| Formula | System | Theory | Remark | Quadrupole coupling C_Q of ¹⁷O [MHz] | Field-gradient asymmetry η |
|---|---|---|---|---|---|
| amorphous InGaZnO4 of low density (5.24 g/cm³) | O atom (bonded to 1 In and 2 Ga; 3.33 Å from the defect) at interstitial H (charge +1; as a hydroxyl; nearest metals Ga at 2.5 Å, Zn at 2.5 Å, Zn at 2.9 Å, In at 3.1 Å and In at 3.4 Å) | DFT (r2SCAN) | such values missed their lab check; a learned potential made the glass | 5.00 | 0.81 |